Computed values

[PET-OMat-S (machine-learned potential)] Ca₂CuGe (calcium copper germanide) (Amm2): volume = 25.0 Å³ per atom
[EAM (force field)] AlWMo₂ intermetallic (P2/m), -0.8% (100) biaxial strain: volume = 16.2 Å³ per atom
[DFT-PBE] Be₁₀ZnCdO₁₂ (beryllium zinc cadmium oxide) (P1), +1% (010) biaxial strain: volume = 8.2 Å³ per atom
[SevenNet-l3i5 (machine-learned potential)] Cr₃Fe₃Ga₂ intermetallic (Amm2) (remark: doubtful: it relaxed to a cell whose proportions differ from the given one's by over 8%): volume = 12.0 Å³ per atom